- wurtzite aluminum nitride, aluminum-site vacancy, charge -1, spin 1, about Cs symmetry, nucleus: Al with 4 N at 1.86 to 1.90 Å, 1.89 Å from the atom with the most spin: HSE (remark: the isotropic part lacks core polarization) isotropic component of the aluminum-27 hyperfine interaction -12.4 MHz, ²⁷Al anisotropic hyperfine constant b (A∥ = a + 2b) 0.58 MHz